Simulation summary

InCdBiBr2Cl4 [C2]
functional: rev-vdW-DF2
remark: doubtful: it includes the strain energy of another functional's geometry
energy of mixing from InCdBiCl6 and InCdBiBr6 in the P312 structure: -0.109 meV/atom